DFT results

Crystal	Case	Theory	Result
first transition state in the aqueous cleavage of the In-Sb bond of In(OH)2(H2O)-SbH2 (a cluster model of InSb) by acid hydrolysis with H3O⁺	3 further explicit waters, etchant at 1 mol/L, hydrolysis; at this point: 3 H transfers	B3LYP-D4/C-PCM	In–Sb distance to the leaving group 2.768 Å; magnitude of the unstable-mode frequency 915 cm^-1
transition state in the aqueous oxidation of the In-Sb bond of InCl2(H2O)-SbH2 (a cluster model of InSb) by Br2	3 further explicit waters, etchant at 1 mol/L, one-step oxidation; at this point: In-Br forms, Sb-Br forms, In-Sb breaks and Br-Br breaks	B3LYP-D4/C-PCM	In–Sb distance to the leaving group 2.832 Å; magnitude of the unstable-mode frequency 58 cm^-1; length of the partially formed In-Br bond 5.312 Å; entering group–reaction centre–leaving group angle 87 deg
first intermediate along the pathway for aqueous In–Sb cleavage by HF in InSb modeled as the InCl2(H2O)-SbH2 cluster	3 further explicit waters, etchant at 1 mol/L, a path on which the metal first binds the new group; at this point: with the bond whole and a new group other than water on the metal	B3LYP-D4/C-PCM	In–Sb distance to the leaving group 2.785 Å; new-bond length d(In–F) 2.126 Å; ∠(new bond, bond to LG) 114 deg
3rd TS of In-Sb scission in InSb wet etching (etchant H3PO4, water solvent, cluster model In(OH)2(H2O)-SbH2)	3 further explicit waters, etchant at 1 mol/L, a path on which the metal first binds the new group; at this point: In-Sb breaks	B3LYP-D4/C-PCM	In–Sb distance to the leaving group 3.722 Å; magnitude of the unstable-mode frequency 38 cm^-1
the second transition state in the aqueous cleavage of the In-Sb bond of In(OH)2(H2O)-SbH2 (a cluster model of InSb) by H3PO4	3 further explicit waters, etchant at 1 mol/L, a path on which the metal first binds the new group; at this point: 2 H transfers	B3LYP-D4/C-PCM	In–Sb distance to the leaving group 2.769 Å; magnitude of the unstable-mode frequency 617 cm^-1
the third transition state in the aqueous cleavage of the In-Sb bond of InCl2(H2O)-SbH2 (a cluster model of InSb) by HCl	3 further explicit waters, etchant at 1 mol/L, its parts already together, a path on which the metal first binds the new group; at this point: In-Sb breaks	B3LYP-D4/C-PCM	In–Sb distance to the leaving group 3.949 Å; magnitude of the unstable-mode frequency 32 cm^-1